Within vdW-DF-cx, a neutral Ti vacancy in TiCoGe2 (P4/nmm) (32-atom cell, from the pure elements) (remark: doubtful: it includes the strain energy of another functional's geometry) is found to have a formation energy of 2.83 eV.

Within r2SCAN meta-GGA, a thin (101̄1)-oriented layer of intermetallic Ta₂W₃Mo₂ (approximately 11 Å thick, indexed in the ordered unit cell, with Al on the outermost Ta sites) is found to have a density of states within about 0.2 eV of the Fermi level of 0.556 states/eV per atom.

Within HSE06 hybrid DFT, intermetallic CaMg₂Rh (Pnma, no. 62) is found to have a computed band gap of 0.00 eV.

Within r2SCAN meta-GGA, neutral vanadium on the Ta site (site 2 of 2) in Ta₃VN₄ (tantalum vanadium nitride) (P6̄m2, no. 187) (32-site supercell, all Δμ = 0 relative to the elemental phases) is found to have a formation energy of 0.10 eV.

SrPtO₃ (strontium platinum oxide) (Cmcm, no. 63) was studied in MACE-MPA-0 (machine-learned potential), where its lowest optical phonon at the zone centre (negative if imaginary) equals 80.69 cm⁻¹.

A neutral Nb vacancy (site 1 of 5) in intermetallic Nb₁₄WZn (P4/mmm, no. 123) (32-site supercell, all Δμ = 0 relative to the elemental phases) was studied in HSE06 hybrid DFT (remark: doubtful: it includes the strain energy of another functional's geometry), where its formation energy equals 2.87 eV.

Within GGA-PBEsol, CoPt2Cu (R3m) is found to have a formation energy of 0.01 eV/atom.

Neutral Ni on the S site (next to 1 Ni and 3 Rh) in Rh₅NiS₈ (rhodium nickel sulfide) (I4̄m2, no. 119) (supercell of 28 atoms) was studied in MS-PBEl, where its density of states within about 0.4 eV of the Fermi level equals 0.623 states/eV per atom.

Within OFR2, intermetallic Ag₄Cu (I4/m, no. 87) is found to have a density of states within about 0.2 eV of the Fermi level of 0.273 states/eV per atom.

Cd₂Hg₃Se₂Te₃ (Cm, no. 8) was studied in DFT-LDA, where its computed gap between filled and empty levels equals 0.000 eV.

Within SevenNet-0 (machine-learned potential), Cr substituting for Mo (site 2 of 2) in Mo3VSe8 (P-6m2) (1 in 9) (remark: doubtful: it includes the strain energy of another functional's geometry) is found to have a substitution energy of 1.12 eV.

A neutral P vacancy (site 1 of 2) in RbK₃Au₂P₂ (rubidium potassium gold phosphide) (Pm, no. 6) (32-site supercell, all Δμ = 0 relative to the elemental phases) was studied in r²SCAN+D3(BJ), where its formation energy equals 3.05 eV.

A neutral P interstitial in SrP4 (P21/c) (30-atom cell) was studied in r²SCAN+D3(BJ)-ATM, where its net spin moment of the cell equals 1 μB and its largest spin moment on one atom equals 0.145 μB.

The (100) surface of Pd3Te2 (Cmcm) (5.8 Å film) was studied in HSE06 hybrid DFT, where its work function equals 4.70 eV.

Bi₃SeS₃(010) surface (P2₁/m, no. 11) (9.6 Å thick layer) was studied in mBEEF, where its density of states within about 0.2 eV of the Fermi level equals 0.189 states/eV per atom.

The (10-10) surface of UCuGa (P63/mmc) (7.9 Å film) was studied in DFT-LDA, where its work function equals 4.79 eV.

The (110) surface of NbPt2 (I4/mmm) (7.2 Å film) was studied in HSE06 hybrid DFT, where its density of states within about 0.2 eV of the Fermi level equals 0.476 states/eV per atom.

The (100) facet of ZrPt₇Ge₂ (zirconium platinum germanide) (I4/mmm, no. 139) (4.0 Å thick layer) was studied in mBEEF, where its density of states within about 0.2 eV of the Fermi level equals 0.642 states/eV per atom.

Within EAM (force field), the (11-20) surface of FeCo3Pd2 (P3m1) (5.2 Å film) is found to have a surface energy of 1.91 J/m2.

Within GGA-PBEsol, Ag3SiTe4 (Pmn21) is found to have a lowest optical phonon at the zone centre (negative if imaginary) of 29.16 cm⁻¹.

A neutral Ru vacancy in K₂NbRuO₆ (potassium niobium ruthenium oxide) (Fm3̄m, no. 225) (40-site supercell, all Δμ = 0 relative to the elemental phases) was studied in mBEEF (remark: doubtful: it includes the strain energy of another functional's geometry), where its formation energy equals 8.99 eV.

A neutral Au vacancy in intermetallic NiAu₂Zn (P4/mmm, no. 123) (supercell of 32 atoms) was studied in GGA-PBEsol, where its density of states within about 0.4 eV of the Fermi level equals 0.496 states/eV per atom.

Within DFT-LDA, a thin (010)-oriented layer of intermetallic CaMg₂Cu₂ (approximately 9 Å thick, indexed in the ordered unit cell, with Hg on the outermost Mg sites) is found to have a work function of 3.53 eV.

CoTi₂Si₂ (cobalt titanium silicide) (P4/mbm, no. 127) was studied in r2SCAN meta-GGA, where its lattice constant a equals 5.897 Å, its lattice constant c equals 3.909 Å, its density equals 5.152 g/cm³, its mean distance to the nearest neighbour equals 2.373 Å and its shortest distance between two atoms equals 2.269 Å.